DFT results

With r²SCAN+rVV10, we obtain for 1-hexene adsorbed on clean Mo(110) surface (1.12 nm² surface unit cell) a closest C···Mo contact, C of the molecule to Mo of the surface of 2.18 Å, a greatest lengthening of any carbon–carbon bond in the molecule upon adsorption of 14 % and a Q_Bader(adsorbate) of -0.88 e.